Pb4Sn4S7Se in Pm, neutral Pb vacancy (site 2 of 4), 32-atom cell, from the pure elements / GGA-PBEsol / formation energy E_f: 1.4 eV
In3AsS3 in #8, (010) facet, 10.1 Å thick / HSE / theoretical minimum direct energy gap: 2.042 eV